Formula, System, Theory, Smallest bond length d(Pd–Pd) [Å], Largest bond length d(Pd–Pd) [Å], Bond length between surface Pd and adsorbate N [Å]
bare Pd(111), "surface Pd atom (bonded to 9 Pd, and to N of the adsorbate; 0.1 Å above the adsorbate-free surface's top heavy atom; one of 2 alike) beside intact adsorbed SiMe2(NMe2)2, coverage 0.95 per nm²", r2SCAN+rVV10, 2.76, 2.85, 2.27